Simulation summary

| formula | system | theory | remark | total electron ionization (EI) cross-section maximum [Å²] |
|---|---|---|---|---|
| gaseous PH2(NHMe) | name: (methylamino)phosphine | binary-encounter-Bethe (BEB) theory on G0W0 levels//ωB97X-D3(BJ) | this method missed its lab check | 10.1 |
| gaseous InCpMe2 | name: (cyclopentadienyl)dimethylindium | binary-encounter-Bethe (BEB) theory on G0W0 levels//ωB97X-D3(BJ) | this method missed its lab check | 23.9 |